DFT results

- C₂H₄ adsorbed on the Mo (111) facet: optB88-vdW//rev-vdW-DF2 (remark: the same calculation in rev-vdW-DF2 missed its lab check on binding energies) harmonic free energy of adsorption at 10 Pa (200 °C) -0.31 eV, harmonic free energy of adsorption at 10 Pa (300 °C) -0.06 eV, harmonic free energy of adsorption at 10 Pa (400 °C) 0.18 eV
- C₂H₂ on the Mo/Si-terminated (110) surface of tetragonal MoSi₂: optB88-vdW//rev-vdW-DF2 (remark: the same calculation in rev-vdW-DF2 missed its lab check on binding energies) harmonic free energy of adsorption at 10 Pa (200 °C) -1.72 eV, harmonic free energy of adsorption at 10 Pa (300 °C) -1.46 eV, harmonic free energy of adsorption at 10 Pa (400 °C) -1.19 eV